Simulation summary

* copper [Fm-3m, No. 225], complex of an interstitial O atom and a substitutional P_Cu defect, 108-site supercell, 3.24 Å apart, sharing 3 host neighbours, O beside 6 Cu: r2SCAN off-centre shift of phosphorus relative to its lattice site 0.19 Å